| Formula | Space group | System | Method | Remark | Result |
|---|---|---|---|---|---|
| wurtzite aluminum monophosphide | - | - | DFT-PBEsol | - | volume per atom 20.5 Å3/atom |
| Au2AgSn | Cmcm | (001) surface, 4.9 Å film | DFT (LDA) | doubtful | DOS within ~0.2 eV of EF 0.389 states/eV per atom |
| tantalum digermanide | P3212 | neutral H interstitial defect (H_i), 27-site supercell, μ_Ge at the Ge-rich limit | DFT-PBE | doubtful: it includes the strain energy of another functional's geometry | formation energy E_f 1.05 eV |
| indium monoarsenide | - | film with its surfaces parallel to the (110) planes, ca. 9 Å thick, outermost arsenic exchanged for antimony | PBE+D3(BJ) | - | conduction band minimum below the vacuum level 3.78 eV |
| Ge2SiSn(110) surface | I-42d | slab thickness 4.2 Å, H-passivated | DFT-PBEsol | doubtful: it includes the strain energy of another functional's geometry | surface energy referenced to the bulk and molecular H2 0.333 J/m² |
| WGeSi | I4mm | (100) surface, 4.9 Å film | DFT-PBE | - | avg. NN distance rNN 2.526 angstrom; slab thickness d between the centres of the outermost atoms 3.630 angstrom; minimum atomic pair distance r_min 2.420 angstrom |
| BiLuOS2 | P4/nmm | - | r2SCAN+D3(BJ) | - | volume per atom 20.7 Å3/atom |
| AlGa3P4 | P-43m | - | revPBE | doubtful: it includes the strain energy of another functional's geometry | AlP–GaP mixing energy (F-43m endmembers as reference) 1.186 meV atom⁻¹ |